Simulation summary

[SevenNet-l3i5 (machine-learned potential)] La3Al2GaO9 in P-3m1, v_La^{0} (site 1 of 2), 45-atom cell, μi = μi(pure element): formation energy E_f = 10.9 eV